Experiment gives SnO2 (P42/mnm) a band gap of 3.7 eV (rutile, 0 K). AM05 gives cassiterite (stannic oxide) a theoretical widest gap near the Fermi level of 0.962 eV and a theoretical gap between filled and empty levels of 0.962 eV.